Formula & Symmetry & Case & Theory & Remark & Result \\
\hline
Mg2SiO4 & Cmc21 & Y substituting for Mg (4-fold site), 1 in 12 & hybrid DFT (HSE06) & doubtful: it includes the strain energy of another functional's geometry & substitution energy 2.1 eV \\
InAgAu2(1 0 0) surface & I-4m2 & d_slab = 4.1 Å & r2SCAN+SOC & doubtful & WF 4.2 eV \\